NdPP (P21/c) / r2SCAN / energy offset between the first and second valence bands 0.00 eV